InMg3Pd (C2/m) by r2SCAN meta-GGA → mean Bader basin volume (Mg) 7.9 Å³, mean Bader basin volume (Pd) 37.2 Å³, mean Bader basin volume (In) 41.9 Å³
O6Rh2Te (P4_2/mnm) by r²SCAN shifted to the HSE06 gap → calculated onset above band gap 0.33 eV, onset of direct absorption at 10 per μm 2.95 eV, direct absorption at 589 nm 1.4 per μm, efficiency of an ideal solar cell 0.5 μm thick by direct absorption 18.5 %
Ac2O6Os (P2_1/c) by r2SCAN meta-GGA → volume 16 Å³/atom
CaNbO4 (P-1) by r2SCAN meta-GGA → elastic constant (C24) 8.2 GPa, elastic constant (C25) 5.0 GPa, elastic constant (C26) -9.8 GPa, elastic constant (C34) 28.6 GPa, elastic constant (C35) 16.0 GPa, elastic constant (C36) 8.1 GPa
HfNbNiP (P21/m) by r2SCAN meta-GGA → elastic constant (C46) -15.5 GPa
Cl6LiPuRb2 (Fm-3m) by r²SCAN+rVV10 shifted to the HSE06 gap → refractive index at long wavelengths 1.64, electronic permittivity 2.69, refractive index at 589 nm 1.66, Abbe number 55, onset of direct absorption at 1 per μm 4.32 eV, calculated onset above band gap 0.61 eV
Bi2CoFeO6 (P4mm) by HSE06 hybrid DFT → calculated least direct gap 3.12 eV, calculated band gap with spin-orbit coupling 2.39 eV
Br6GeInSc (P312) by r²SCAN+rVV10 shifted to the HSE06 gap → onset of direct absorption at 1 per μm 3.16 eV, calculated onset above band gap 0.16 eV, onset of direct absorption at 10 per μm 3.27 eV, direct absorption at 589 nm 0.00 per μm, efficiency of an ideal solar cell 0.5 μm thick by direct absorption 2.9 %
CsScPuBr6 (P312) by r²SCAN+U → net magnetic moment 0.7 μB/atom
CeHg4Mg2Pu (R-3m) by r2SCAN meta-GGA → sizes of spin moments (with spin-orbit coupling, Ce) 1.00 μB, sizes of spin moments (with spin-orbit coupling, Pu) 4.94 μB
Y5IrS4 (I4/mmm) by r2SCAN meta-GGA → electrons per atom (filled shells, Y 4d) 2.1, electrons per atom (filled shells, Ir 5d) 8.2, band centre from the Fermi level (filled shells, Ir 5d) -2.60 eV, electrons per atom (filled shells, S 3p) 4.7, band centre from the Fermi level (filled shells, S 3p) -5.29 eV
AgMn5Cl12 (C2/m) by r²SCAN+U+rVV10 → mean electron effective mass 13.00 m_e